Simulation summary

HSE06 on r2SCAN geometries gives a Ga atom (bonded to 4 O; 3.71 Å from the defect) at an O vacancy holding two H (charge +2; as one H on metal and a hydroxyl; the missing O was bonded to 2 Ga and 2 Zn; nearest metals Ga at 1.8 Å, Zn at 2.6 Å, Zn at 2.9 Å, Ga at 3.0 Å and Zn at 3.1 Å) in amorphous Ga-Zn oxide (Ga:Zn = 1:1) (remark: such values missed their lab check; a learned potential made the glass; the sign means little, as η is near 1) a C_Q(⁷¹Ga) of 12.2 MHz. DFT-r2SCAN gives a Ga atom (bonded to 4 O; 3.02 Å from the defect) at an O vacancy (charge 0; the missing O was bonded to 2 In and 1 Ga; nearest metals Ga at 1.6 Å, In at 1.9 Å, In at 2.4 Å, Ga at 3.0 Å and Ga at 3.4 Å) in amorphous In-Ga-O with In:Ga = 1:2 (remark: such values missed their lab check; a learned potential made the glass) a C_Q(⁷¹Ga) of -14.6 MHz and an electric-field-gradient (EFG) asymmetry η of 0.64. HSE06 on r2SCAN geometries predicts that a Ga atom (bonded to 4 O; 3.46 Å from the defect) at an O vacancy (charge +2; the missing O was bonded to 1 In, 1 Ga and 1 Zn; nearest metals Zn at 1.9 Å, In at 2.2 Å, Ga at 2.5 Å, Ga at 3.2 Å and Ga at 3.3 Å) in amorphous InGaZnO4 of low density (4.75 g/cm³) (remark: such values missed their lab check; a learned potential made the glass) has a C_Q(⁷¹Ga) of 23.0 MHz. LAK on r2SCAN geometries predicts that a Ga atom (bonded to 4 O at 1.80 to 1.88 Å) in non-crystalline In–Ga–Zn oxide with [In]:[Ga]:[Zn] = 2:3:1 (pristine, quenched model 1) (remark: such values missed their lab check; a learned potential made the glass) has a C_Q(⁷¹Ga) of 18.9 MHz. HSE06 on r2SCAN geometries predicts that a Ga atom (bonded to 4 O; 1.62 Å from the defect) at an O vacancy holding one H (charge -1; as H on metal; the missing O was bonded to 3 Ga; nearest metals Ga at 1.6 Å, In at 1.8 Å, Ga at 2.1 Å, Ga at 3.1 Å and Ga at 3.4 Å) in amorphous In-Ga-O with In:Ga = 1:5 (remark: such values missed their lab check; a learned potential made the glass; metals trap two of the electrons, and in HSE06 such forms are almost never as stable as charge +1) has a C_Q(⁷¹Ga) of -21.8 MHz. DFT-r2SCAN predicts that a Ga atom (bonded to 5 O; 3.68 Å from the defect) at an O vacancy (charge 0; the missing O was bonded to 3 Ga; nearest metals Ga at 1.5 Å, Ga at 1.6 Å, Ga at 2.5 Å, Ga at 3.3 Å and Ga at 3.3 Å) in amorphous Ga2O3 (remark: such values missed their lab check; a learned potential made the glass) has a C_Q(⁷¹Ga) of -20.7 MHz and an electric-field-gradient (EFG) asymmetry η of 0.77. HSE06 on r2SCAN geometries predicts that a Ga atom (bonded to 5 O at 1.87 to 2.01 Å) in amorphous In-Ga-O with In:Ga = 1:1 (pristine, quenched model 1) (remark: such values missed their lab check; a learned potential made the glass) has a C_Q(⁷¹Ga) of 16.2 MHz. LAK on r2SCAN geometries gives a Ga atom (bonded to 4 O; 2.65 Å from the defect) at interstitial H (charge -1; as H on metal; nearest metals In at 1.9 Å, In at 2.0 Å, Ga at 2.6 Å, Ga at 3.1 Å and In at 3.1 Å) in amorphous In-Ga-Zn oxide (In:Ga:Zn = 2:2:1) (remark: such values missed their lab check; a learned potential made the glass; usually not the lowest form at this charge) a C_Q(⁷¹Ga) of -16.6 MHz. DFT-r2SCAN predicts that a Ga atom (with a share of the trapped electrons; neighbours O at 1.88, 1.92 and 1.94 Å; nearest metal In at 2.62 Å; 2.08 Å from the defect) at an O vacancy holding one H (charge -1; as H on metal; the missing O was bonded to 2 In, 1 Ga and 1 Zn; nearest metals Ga at 2.1 Å, In at 2.1 Å, Zn at 2.4 Å, In at 2.5 Å and In at 3.6 Å) in non-crystalline In–Ga–Zn oxide with [In]:[Ga]:[Zn] = 3:2:1 (remark: such values missed their lab check; a learned potential made the glass; metals trap two of the electrons, and in HSE06 such forms are almost never as stable as charge +1; includes a lasting rearrangement of the glass) has a C_Q(⁷¹Ga) of 46.0 MHz and an electric-field-gradient (EFG) asymmetry η of 0.30. DFT-r2SCAN predicts that a Ga atom (bonded to 4 O; to 5 O without the defect; 3.93 Å from the defect) at an O vacancy (charge 0; the missing O was bonded to 1 In and 2 Ga; nearest metals Ga at 1.2 Å, In at 1.9 Å, Ga at 2.1 Å, Ga at 3.3 Å and Zn at 3.4 Å) in non-crystalline In–Ga–Zn oxide with [In]:[Ga]:[Zn] = 2:1:2 (remark: such values missed their lab check; a learned potential made the glass; it may ionize in a larger cell) has a C_Q(⁷¹Ga) of 22.3 MHz and an electric-field-gradient (EFG) asymmetry η of 0.65. HSE06 on r2SCAN geometries gives a Ga atom (bonded to 4 O; 3.75 Å from the defect) at an O vacancy (charge 0; the missing O was bonded to 3 Ga; nearest metals Ga at 1.5 Å, Ga at 1.6 Å, Ga at 2.2 Å, Ga at 3.4 Å and Ga at 3.7 Å) in amorphous Ga-Zn-O with Ga:Zn = 5:1 (remark: such values missed their lab check; a learned potential made the glass) a C_Q(⁷¹Ga) of 27.6 MHz. HSE06 on r2SCAN geometries gives a Ga atom (bonded to 4 O; 3.23 Å from the defect) at interstitial H (charge -1; as a hydroxyl; nearest metals In at 2.4 Å, Zn at 2.6 Å, In at 2.8 Å, In at 2.8 Å and In at 3.1 Å) in non-crystalline In–Ga–Zn oxide with [In]:[Ga]:[Zn] = 4:1:1 (remark: such values missed their lab check; a learned potential made the glass; metals trap two of the electrons, and in HSE06 such forms are almost never as stable as charge +1; includes a lasting rearrangement of the glass) a C_Q(⁷¹Ga) of 18.8 MHz. DFT-r2SCAN gives a Ga atom (bonded to 4 O; 2.73 Å from the defect) at an O vacancy holding two H (charge 0; as two H on metals; the missing O was bonded to 2 In and 1 Zn; nearest metals In at 2.1 Å, In at 2.1 Å, Zn at 2.2 Å, In at 3.2 Å and Zn at 3.2 Å) in non-crystalline In–Ga–Zn oxide with [In]:[Ga]:[Zn] = 5:1:3 (remark: such values missed their lab check; a learned potential made the glass) a C_Q(⁷¹Ga) of 14.9 MHz and an electric-field-gradient (EFG) asymmetry η of 0.47. DFT-r2SCAN predicts that a Ga atom (bonded to 4 O; to 5 O without the defect; 2.36 Å from the defect) at an O vacancy (charge +2; the missing O was bonded to 1 In and 2 Ga; nearest metals Ga at 2.3 Å, Ga at 2.4 Å, In at 2.4 Å, Ga at 3.1 Å and Ga at 3.1 Å) in amorphous In-Ga-O with In:Ga = 2:1 (remark: such values missed their lab check; a learned potential made the glass; the structure isn't a minimum in HSE06; includes a lasting rearrangement of the glass) has a C_Q(⁷¹Ga) of 42.6 MHz and an electric-field-gradient (EFG) asymmetry η of 0.40. DFT-r2SCAN predicts that a Ga atom (bonded to 4 O; 3.41 Å from the defect) at interstitial H (charge -1; as a hydroxyl; nearest metals Ga at 2.5 Å, Zn at 2.7 Å, In at 2.8 Å, Ga at 3.4 Å and Zn at 3.6 Å) in amorphous In-Ga-Zn oxide (In:Ga:Zn = 1:1:4) (remark: such values missed their lab check; a learned potential made the glass; metals trap two of the electrons, and in HSE06 such forms are almost never as stable as charge +1; includes a lasting rearrangement of the glass) has a C_Q(⁷¹Ga) of 16.2 MHz and an electric-field-gradient (EFG) asymmetry η of 0.12. HSE06 on r2SCAN geometries predicts that a Ga atom (bonded to 4 O; 3.45 Å from the defect) at interstitial H (charge -1; as a hydroxyl; nearest metals Zn at 2.4 Å, Zn at 2.5 Å, Ga at 2.5 Å, Zn at 2.8 Å and In at 3.1 Å) in non-crystalline In–Ga–Zn oxide with [In]:[Ga]:[Zn] = 1:3:2 (remark: such values missed their lab check; a learned potential made the glass; metals trap two of the electrons, and in HSE06 such forms are almost never as stable as charge +1; includes a lasting rearrangement of the glass) has a C_Q(⁷¹Ga) of -21.9 MHz.